Simulation summary

Q: What does r²SCAN give for TaNbRu (Fmmm)?
A: The density of states within about 0.2 eV of the Fermi level is 0.933 states/eV per atom, the Drude plasma energy (mean over directions) is 3.515 eV and the resistivity times mean free path, ρλ (mean over directions) is 13.85 10⁻¹⁶ Ω m².

Q: What does r²SCAN give for beta-MoB (+0.8% (001) biaxial strain)?
A: The density of states within about 0.2 eV of the Fermi level is 0.444 states/eV per atom, the mean Fermi velocity is 5.942 10⁵ m/s, the energy relative to the unstrained cell is 2.473 meV/atom and the mean in-plane stress, positive in tension is 4.784 GPa.

Q: What does rev-vdW-DF2 give for rock-salt ScS (under uniaxial strain of -2.25% in the [001] direction, other dimensions fixed)?
A: The density of states within about 0.2 eV of the Fermi level is 0.500 states/eV per atom, the mean Fermi velocity is 7.549 10⁵ m/s, the energy relative to the unstrained cell is 8.139 meV/atom and the uniaxial stress, positive in tension is -7.039 GPa.

Task: estimate the PBEsol result for Ba4PtP (P2/m) (+0.5% (010) biaxial strain).
Answer: density of states within about 0.2 eV of the Fermi level 0.678 states/eV per atom, energy relative to the unstrained cell 0.214 meV/atom and mean in-plane stress, positive in tension 0.136 GPa

Q: What does PBEsol give for MgPtIn (F-43m)?
A: The density of states within about 0.2 eV of the Fermi level is 0.446 states/eV per atom, the mean Fermi velocity is 8.918 10⁵ m/s, the shear modulus (Hill average) is 24.25 GPa, the Young's modulus (Hill average) is 66.95 GPa, the elastic constant C11 is 128.0 GPa and the elastic constant C12 is 76.17 GPa.

Task: estimate the HSE06 result for Ge7C (Amm2) (+1.6% (001) biaxial strain).
Answer: density of states within about 0.2 eV of the Fermi level 0.069 states/eV per atom, energy relative to the unstrained cell 4.821 meV/atom and mean in-plane stress, positive in tension 2.291 GPa

Q: What does SCAN+rVV10 give for ScPtCuZn (I-4m2) (cell parameters taken from ScPtPdZn)?
A: The density of states within about 0.2 eV of the Fermi level is 0.561 states/eV per atom and the mean Fermi velocity is 4.560 10⁵ m/s.

Task: estimate the LDA result for MgNb2Ir3 (P4/mmm).
Answer: density of states within about 0.2 eV of the Fermi level 0.809 states/eV per atom

Q: What does mBEEF give for V3NbN4 (I4/mmm)?
A: The density of states within about 0.2 eV of the Fermi level is 0.788 states/eV per atom.

Task: estimate the WC result for IrGe2 (Fm-3m).
Answer: density of states within about 0.2 eV of the Fermi level 0.406 states/eV per atom and mean Fermi velocity 7.255 10⁵ m/s

Task: estimate the HSEsol result for K3O4F (I4/mmm).
Answer: density of states within about 0.2 eV of the Fermi level 0.819 states/eV per atom

Q: What does LDA give for AuMgBi (P3m1)?
A: The density of states within about 0.2 eV of the Fermi level is 0.389 states/eV per atom and the mean Fermi velocity is 8.321 10⁵ m/s.